Calculated properties

With HSE06 hybrid DFT, we obtain for orthorhombic SrCu2SiSe4 [I222, #23] a theoretical Eg (direct) of 1.323 eV and a median photon energy of the optical transitions of 6.130 eV.